{"formula": "LaCdAsO", "sg": "P4/nmm", "xc": "DFT (PBE)", "theoretical Eg^dir [eV]": 1.09}
{"formula": "RbSc₂F₇", "sg": "I4/mmm, No. 139", "xc": "hybrid DFT (HSE06)", "theoretical Eg^dir [eV]": 7.90}
{"formula": "NiZr₂S₄", "sg": "Cm, No. 8", "xc": "hybrid DFT (HSE06)", "theoretical Eg^dir [eV]": 0.72}
{"formula": "LiVMoO₆", "sg": "Cm, No. 8", "xc": "DFT (PBE)", "theoretical Eg^dir [eV]": 2.78}
{"formula": "Rb2LiAlF6", "sg": "R-3m", "xc": "hybrid DFT (HSE06)", "theoretical Eg^dir [eV]": 9.81}
{"formula": "Rb₂AuTaSe₄", "sg": "Fddd, No. 70", "xc": "DFT (PBE)", "theoretical Eg^dir [eV]": 1.72}
{"formula": "YCu3Se3", "sg": "R-3", "xc": "hybrid DFT (HSE06)", "theoretical Eg^dir [eV]": 2.06, "theoretical density [g/cm3]": 6.09, "ΔE vs. competing phases [meV/atom]": -27, "experimental value": "YCu3Se3 (trigonal, Cu2Gd2/3Se2 type): density 6.14 g/cm³ (X-ray); YCu3Se3 (trigonal, P-3): band gap 0.88 eV (thermal gap from conductivity)"}
{"formula": "Na₂AgCu₃O₆", "sg": "C2/m, No. 12", "xc": "hybrid DFT (HSE06)", "theoretical Eg^dir [eV]": 1.50}
{"formula": "monocarboaluminate (Ca₄Al₂(CO₃)(OH)₁₂·5H₂O)", "xc": "hybrid DFT (HSE06)", "theoretical Eg^dir [eV]": 6.53}
{"formula": "TlOCl", "sg": "Pmmn", "xc": "hybrid DFT (HSE06)", "theoretical Eg^dir [eV]": 2.00}
{"formula": "Cs₂CdPdCl₆", "sg": "Fm3̄m, No. 225", "xc": "DFT (r2SCAN)", "theoretical Eg^dir [eV]": 0.53}
{"formula": "FeSc2CrN4", "sg": "C2", "xc": "HSE06+D3", "theoretical Eg^dir [eV]": 1.67, "theoretical density [g/cm3]": 5.30}